Calculated properties

According to r2SCAN + transition-state theory with r2SCAN vibrations, the calcium vacancy on the calcium-terminated (010) face of CaSi in the CrB structure (unreconstructed, termination with the lowest surface energy) (remark: this method missed its lab check on pure metals' adatoms; uses lower magnetic states in which it wasn't relaxed) has a log10 of the single-defect diffusivity transverse to [001] in cm² s⁻¹ at 300 °C of -16.0, a log10 of the surface mass-transport diffusivity δD (cm³/s) at 100 °C across [001], stoichiometric crystal of -42.9, a log10 of the surface mass-transport diffusivity δD (cm³/s) at 300 °C across [001], stoichiometric crystal of -31.1 and a log10 of the surface mass-transport diffusivity δD (cm³/s) at 400 °C across [001], stoichiometric crystal of -27.9.
According to rev-vdW-DF2, Hf substituting for one Ir atom at a depth of 2.3 Å in Al/Ir-terminated IrAl(110) (remark: this method missed its lab check on pure metals) has an E_f(Hf_Ir) with respect to solid Hf and Ir of 0.56 eV and a segregation energy E_seg with respect to the same type of site at a depth of 4.4 Å (negative if this site is favoured) of -1.41 eV.
According to HSE06 (partly with r2SCAN force constants) + T-matrix and Boltzmann transport, gadolinium on the aluminum site in α-aluminum(III) oxide (R-3c) (neutral defects, 1 × 10²⁰ cm⁻³, directionally averaged) (remark: the same calculation in r2SCAN missed its lab check; may not be converged in the phonon mesh) has a reduction in lattice thermal conductivity at 300 K of 35 % and an additional thermal resistivity at 300 K of 14 m K/kW.
According to rev-vdW-DF2, the dissociation of adsorbed CCHCHCHC into adsorbed CCHCHCC and H on the Al/Ni-terminated NiAl(110) surface (remark: a much lower path may exist) has a carbon-hydrogen distance in the activated complex (bond being broken) of 1.57 Å, a modulus of the imaginary harmonic frequency of the transition structure on a rigid slab of 901 cm-1, a net atomic Bader charges summed over the adsorbate in the transition state of -2.69 e and a zero-point energy contribution to the forward activation barrier of -0.19 eV.
According to r2SCAN+rVV10//rev-vdW-DF2, the reaction MoF6(g) + 3 chd(g) → Mo(s) + 3 C6H6(g) + 6 HF(g) (chd: 1,3-cyclohexadiene) (remark: this method missed its lab check, putting depositions too far uphill) has a reaction energy (electronic) of 1.15 eV, a ΔG at 200 °C with each gas at 1 bar of -2.26 eV, a ΔG at 300 °C with each gas at 1 bar of -2.92 eV and a ΔG at 400 °C with each gas at 1 bar of -3.59 eV.
At the optB88-vdW//r2SCAN+rVV10 level, the reaction OH* + BuSH → SBu* + H2O (BuSH = butanethiol) on O-covered TiN(111) (1 ML O in the sites the next N layer would occupy), 1/3 of the O carrying H (slab cell with a surface area of 0.93 nm²) (remark: r2SCAN+rVV10 missed its lab check on barriers) shows an Ea from the adsorbed state of 2.94 eV and an ETS relative to the separated reactants of 1.97 eV.
At the r2SCAN-D4//ωB97X-D3(BJ) level, the gas-phase protolysis Ru(EtCp)(dmpd) + HI → Ru(EtCp)I + Hdmpd (Hdmpd: 2,4-dimethyl-1,3-pentadiene, dmpd: 2,4-dimethylpentadienyl) (remark: the same calculation in ωB97M-V missed its lab check on transition metals' reaction enthalpies) shows a ΔH_rxn at 298 K of 90.0 kJ/mol.
At the harmonic transition-state theory on optB88-vdW//rev-vdW-DF2 level, the elementary step CNH* → NH* + C* on the Mo/N termination of β-Mo2N(001) (remark: the same calculation in rev-vdW-DF2 missed its lab check on barriers; the saddle has no imaginary mode on a rigid slab) shows a log10 of the reverse rate constant in s⁻¹ at 300 °C, per site at unit coverages of -9.2.
According to r2SCAN + a wind-force scattering model, the jump of one solute Ag atom into a neighboring Ru vacancy in Ru (P63/mmc) (2.64 Å jump with fractional vector 0.33, 0.67, 0.5) (remark: this method missed its lab check; its sign is often wrong in transition metals) has an electromigration wind-force coefficient K, Z*_wind × ρ, with j parallel to the jump vector (negative = force in the direction of electron flow) of 24 μΩ cm, a K (= ρ·Z_wind, j ∥ c, negative along the electron flow) of 21 μΩ cm and an electromigration wind-force coefficient K, Z*_wind·ρ, current ⊥ c (negative when the force is along the electron flow) of 30 μΩ cm.
At the PBE0-D3(BJ)//ωB97X-D3(BJ) level, the gas-phase dissociative electron attachment e⁻ + AlH2(NH2) → AlH(NH2) + H⁻ (remark: not checked against measurements) shows a thermodynamic threshold energy at 0 K of 2.85 eV.
At the r2SCAN ΔSCF on r2SCAN+rVV10 geometries level, a surface C atom (bonded to 2 H and Si, and to C of the adsorbate; 0.3 Å below the adsorbate-free surface's top heavy atom) beside reacted CF2 (turned into CHF2 (with H from the slab, on C)) on α-cristobalite SiO2(101) with 2.4 OSiMe3 and 2.4 OH per nm² (coverage 0.61 per nm²) (remark: its lab check passed, but had no case like this; one of several forms of this termination; other products may be lower) shows a binding energy Eb of the carbon 1s level with respect to the vacuum level of the surface without adsorbates (calibrated to one measured line) of 289.72 eV.
At the r2SCAN+rVV10 level, a tetragonal P4mm PbTiO3(001) ferroelectric capacitor with Pt(001) electrodes under short-circuit boundary conditions (25 cation planes thick, ending in TiO2, fcc Pt strained to fit the film, abrupt single-domain model, planes counted from the interface that the polarization points away from) (remark: not checked against measurements) shows an average cation charge from Bader analysis in cation layer 1 of 2.23 e, an average cation charge from Bader analysis in cation layer 2 of 1.43 e, an average cation charge from Bader analysis in cation layer 3 of 2.29 e, an average cation charge from Bader analysis in cation layer 4 of 1.43 e, an average cation charge from Bader analysis in cation layer 5 of 2.29 e and an average cation charge from Bader analysis in cation layer 6 of 1.43 e.
According to PBE0-D3(BJ)//ωB97X-D3(BJ), the gas-phase dissociative electron attachment e⁻ + WCl5 → WCl4 + Cl⁻ (remark: not checked against measurements) has a thermodynamic threshold energy at 0 K of -0.74 eV.
According to scalar-relativistic r2SCAN, a free pair of neutral indium and bismuth atoms (lowest electronic state found, unrestricted calculation) has a total spin squared ⟨S²⟩ at an interatomic distance of 0.4 Å of 2.00, a total spin squared ⟨S²⟩ at an interatomic distance of 0.45 Å of 1.00, a total spin squared ⟨S²⟩ at an interatomic distance of 0.5 Å of 1.00, a total spin squared ⟨S²⟩ at an interatomic distance of 0.6 Å of 6.01, a total spin squared ⟨S²⟩ at an interatomic distance of 0.7 Å of 2.01 and a total spin squared ⟨S²⟩ at an interatomic distance of 0.8 Å of 2.01.
According to r2SCAN + T-matrix and Boltzmann transport, iron on the silicon site in 4H-carborundum (4H structure, defect on Si_h with net charge -1 and 5 unpaired electrons, carrier scattering not included, 1e20 defects per cm³) (remark: this method missed its lab check on dopants that give free carriers; the defect's scattering is probably a little low; leaves out scattering by the defect's spin or reorientation) has an average defect scattering rate of 2 THz phonons from the force-constant difference alone of 0.062 ns⁻¹, an average defect scattering rate of 3 THz phonons from the force-constant difference alone of 0.32 ns⁻¹, an average defect scattering rate of 4 THz phonons from the force-constant difference alone of 1.1 ns⁻¹, an average defect scattering rate of 6 THz phonons from the force-constant difference alone of 7.8 ns⁻¹, an average defect scattering rate of 8 THz phonons from the force-constant difference alone of 57 ns⁻¹ and an average defect scattering rate of 12 THz phonons from the force-constant difference alone of 57 ns⁻¹.
At the r2SCAN+rVV10 level, a surface O atom (bonded to Ga and In, and to Zn of the adsorbate; 2.2 Å below the adsorbate-free surface's top heavy atom) beside intact adsorbed ZnCl2 on amorphous InGaZnO4 with 6.9 OH per nm² (coverage 0.86 per nm²) (remark: one small patch, and a learned potential made the glass; the surface is metastable, as it has a lower form; a bond of the surface opens) shows an O-Ga bond distance of 1.83 Å, an O-In bond distance of 2.10 Å and a d(O–Zn_ads) of 1.93 Å.